Calculated properties

| crystal | symmetry | system | theory | remark | result |
|---|---|---|---|---|---|
| Cu2ZnSnS4 | I-42m | Ti substituting for Cu, 1 in 8 | DFT (r2SCAN) | doubtful: the moment doesn't fit the electron count, so bands are partly filled on this k-mesh | total spin magnetic moment of the cell 1.626 μ_B; largest local magnetic moment (spin contribution) 1.238 μ_B |
| ordered Ga₀.₇₅Al₀.₂₅N | #121 | neutral Ga vacancy (site 2 of 2), 32-atom cell | SCAN | - | total spin magnetic moment of the cell 1 μ_B; largest local magnetic moment (spin contribution) 0.198 μ_B |
| wurtzite GaP | #186 | Ca incorporated on the Ga sublattice, 1 in 18 | DFT (LDA) | doubtful | total spin magnetic moment of the cell 0.195 μ_B; largest local magnetic moment (spin contribution) 0.033 μ_B |
| ZnLaF₅ | #15 | neutral Cu interstitial, 28-atom cell | vdW-DF-cx | - | total spin magnetic moment of the cell 1 μ_B; largest local magnetic moment (spin contribution) 0.375 μ_B |
| BaPb2C2O6F2 | R-3m | In substituting for Pb, 1 in 8 | PBEsol+D3 | - | total spin magnetic moment of the cell 1 μ_B; largest local magnetic moment (spin contribution) 0.524 μ_B |
| MgNa₂H₄Se₂O₁₀ | #2 | Pb incorporated on the Na sublattice, 1 in 4 | AM05 | - | total spin magnetic moment of the cell 1 μ_B; largest local magnetic moment (spin contribution) 0.338 μ_B |
| SnClI | #62 | neutral antisite Sn on the Cl sublattice, 24-atom cell | rev-vdW-DF2 | doubtful | total spin magnetic moment of the cell 0.332 μ_B; largest local magnetic moment (spin contribution) 0.062 μ_B |
| Sc3In3Ga2N8 | C2/m | C substituting for N (site 5 of 5), 1 in 24 | DFT (r2SCAN) | - | total spin magnetic moment of the cell 1 μ_B; largest local magnetic moment (spin contribution) 0.518 μ_B |
| Ca2Al2O5 | Ima2 | P substituting for O (site 3 of 3), 1 in 20 | r²SCAN+D3(BJ)-ATM | - | total spin magnetic moment of the cell 1 μ_B; largest local magnetic moment (spin contribution) 0.381 μ_B |
| GaSrNaF₆ | #149 | O incorporated on the F sublattice, 5.56% O | DFT (r2SCAN) | - | total spin magnetic moment of the cell 1 μ_B; largest local magnetic moment (spin contribution) 0.838 μ_B |
| MoVSe2Te2 | P-6m2 | Ga substituting for V, 1 in 4 | HSE06+D3(BJ) | doubtful | total spin magnetic moment of the cell 5.739 μ_B |
| MoOCl₃ | #5 | neutral Cl vacancy (site 1 of 3), 30-atom cell | DFT (LDA) | - | total spin magnetic moment of the cell 6.998 μ_B; largest local magnetic moment (spin contribution) 0.993 μ_B |
| wurtzite MgSe | - | Si incorporated on the Se sublattice, 1 in 36 | vdW-DF-C09 | - | total spin magnetic moment of the cell 2 μ_B; largest local magnetic moment (spin contribution) 1.099 μ_B |
| ZnAl2O4 spinel | Fd-3m | Ag substituting for Al, 6.25% Ag | DFT (r2SCAN) | - | total spin magnetic moment of the cell 2 μ_B; largest local magnetic moment (spin contribution) 0.769 μ_B |
| D019 WCo3 | P63/mmc | Ge substituting for W, 1 in 6 | DFT-PBEsol | doubtful | total spin magnetic moment of the cell 1.089 μ_B |
| ZnMg₅O₆ | #146 | Ag incorporated on the Mg sublattice (site 3 of 3), 1 in 20 | DFT (r2SCAN) | - | total spin magnetic moment of the cell 1 μ_B; largest local magnetic moment (spin contribution) 0.382 μ_B |
| Cr₂Ca₂O₅ | #8 | Mg incorporated on the Cr sublattice (4-fold site), 1 in 8 | r²SCAN+rVV10 | not the ground state | total spin magnetic moment of the cell 20 μ_B; largest local magnetic moment (spin contribution) 2.515 μ_B |
| RuCo2Ni | P-6m2 | Fe substituting for Ru, 1 in 9 | DFT-PBEsol | doubtful | total spin magnetic moment of the cell 31.44 μ_B |
| chalcopyrite AgAlS2 | I-42d | neutral Al vacancy, 40-atom cell | DFT (LDA) | doubtful | total spin magnetic moment of the cell 0.248 μ_B; largest local magnetic moment (spin contribution) 0.016 μ_B |
| calcite-type NiCO₃ | - | neutral C self-interstitial, 40-atom cell | DFT-PBEsol | not the ground state; doubtful: the cell isn't fully relaxed | total spin magnetic moment of the cell 14 μ_B; largest local magnetic moment (spin contribution) 1.568 μ_B |
| TlNaRb₂F₆ | #225 | neutral Tl vacancy, 40-atom cell | DFT-PBEsol | doubtful: the cell's symmetry or starting geometry may have kept it from a lower structure | total spin magnetic moment of the cell 3 μ_B; largest local magnetic moment (spin contribution) 0.366 μ_B |
| Zn₃LaN₃ | #194 | neutral N vacancy (3-fold site), 42-atom cell | DFT-PBEsol | doubtful: the cell isn't fully relaxed | total spin magnetic moment of the cell 0.124 μ_B; largest local magnetic moment (spin contribution) 0.008 μ_B |
| HgK₂Rb₂P₂ | #166 | S incorporated on the P sublattice, 1 in 8 | r²SCAN+D3(BJ) | doubtful | total spin magnetic moment of the cell 0.250 μ_B; largest local magnetic moment (spin contribution) 0.004 μ_B |
| Al₄CdP₄Se | #160 | As incorporated on the Se sublattice, 1 in 4 | rev-vdW-DF2 | doubtful: the moment doesn't fit the electron count, so bands are partly filled on this k-mesh | total spin magnetic moment of the cell 0.556 μ_B; largest local magnetic moment (spin contribution) 0.144 μ_B |